| crystal | symmetry | system | method | remark | result | expt. |
|---|---|---|---|---|---|---|
| WSTe | C2/m, No. 12 | - | HSE06 hybrid DFT | - | theoretical Eg 0.0 eV | - |
| ordered CdGeAs0.5P1.5 | C2, No. 5 | - | r2SCAN meta-GGA | - | average distance between P and its 4 nearest neighbours 2.455 Å; average distance between As and its 4 nearest neighbours 2.534 Å | - |
| Y2RuPdZn | Imm2 | on the lattice of Y2RuNiZn | DFT (PBEsol) | without LO-TO splitting | top zone-centre optical mode 262 cm⁻¹ | - |
| Cs3Rb2CuSb2 | R-3m, No. 166 | +3% shear strain between [0001] and [11-20] | rev-vdW-DF2 | - | theoretical direct band gap 1.102 eV | - |
| Sr2CdBi2 | Cmc21 | - | MS0 | - | ΔEf -0.8 eV atom⁻¹ | - |
| ordered TaVSi2Sb1.5P0.5 | I4mm, No. 107 | - | r2SCAN meta-GGA | - | volume 17 Å³/atom | - |
| ScInSb2Se2Te4 | Pm, No. 6 | - | rVV10 | - | mean density of states in a window of roughly ±0.2 eV centred on EF 0.134 states/eV per atom; shear modulus (VRH average) 14.47 GPa; VRH-averaged elastic modulus E 38.05 GPa; Poisson's ratio (Hill) 0.315 | - |
| CaY3 | P4/mmm | - | OFR2 | - | ΔEf 0.1 eV atom⁻¹ | - |
| cadmium monoxide | R3m, No. 160 | - | DFT (PBEsol) | - | ΔEf -1.0 eV atom⁻¹ | CdO (NaCl structure, Fm-3m): formation enthalpy -61 kcal/mol |
| CuAuSn | I4/mmm, No. 139 | +1% biaxial strain in the (001) plane | HSE06 hybrid DFT | without LO-TO splitting | top zone-centre optical mode 171 cm⁻¹ | - |
| Sr2Au3Ge | R-3m, No. 166 | - | HSE06 hybrid DFT | - | bulk modulus B 65 GPa | - |
| CdZnSnSe4 | I-4, No. 82 | +2% biaxial strain in the (001) plane | HSEsol | - | theoretical direct band gap 1.644 eV | - |
| Au3PS4 | P-43m | - | PET-OMAD-S (machine-learned potential) | - | bulk modulus B 81 GPa | - |
| ordered Ga0.2Al0.8As | I-4m2, No. 119 | - | DFT (PBEsol) | - | longitudinal acoustic velocity (polycrystalline average) 5.584 km s⁻¹; polycrystalline transverse sound velocity 3.165 km s⁻¹; Debye temperature from elastic constants 369.4 K | - |
| Ni2Pt2Al | C2/m, No. 12 | - | PBEsol+DMFT | - | theoretical Eg 0.0 eV | - |
| ordered Ga0.5Al0.5N | P4/nmm, No. 129 | - | HSE06+BSE | - | index of refraction n at a wavelength of 589 nm accounting for electron-hole attraction 2.478 | - |
| ZrIr2Zn | Fm-3m, No. 225 | - | rSCAN | - | volume 16 Å³/atom | - |
| In3Al4As7 | R3m, No. 160 | - | PET-OMat-S (machine-learned potential) | - | elastic stiffness c44 28.14 GPa; Poisson's ratio (Hill) 0.268; empirical-model Hv 4.760 GPa; longitudinal acoustic velocity (polycrystalline average) 4.728 km s⁻¹; polycrystalline transverse sound velocity 2.660 km s⁻¹; Debye temperature from elastic constants 297.4 K | - |
| SrPt2ZnIn | I-4m2 | - | r2SCAN+SOC | - | mean density of states in a window of roughly ±0.2 eV centred on EF 0.405 states/eV per atom | - |
| KSr2O6I | R-3, No. 148 | - | DFT (PBEsol) | - | elastic stiffness c13 25.33 GPa; elastic stiffness c33 106.1 GPa; elastic stiffness c44 21.91 GPa; Poisson's ratio (Hill) 0.318; longitudinal acoustic velocity (polycrystalline average) 4.434 km s⁻¹; polycrystalline transverse sound velocity 2.289 km s⁻¹ | - |
| BaTa2O6 | P4/mmm | - | MACE-MPA-0 (machine-learned potential) | - | ΔEf -3.1 eV atom⁻¹ | - |
| Ca2SnTe3 | Immm, No. 71 | - | r2SCAN meta-GGA | - | me* 0.13 m₀ | - |
| RbMgAgTe2 | I-4m2, No. 119 | +1% uniaxial strain along [001], other dimensions held | SCAN | - | theoretical direct band gap 1.919 eV | - |
| ordered Sn0.875Si0.125 | P-43m, No. 215 | - | r2SCAN meta-GGA | - | volume 33 Å³/atom | - |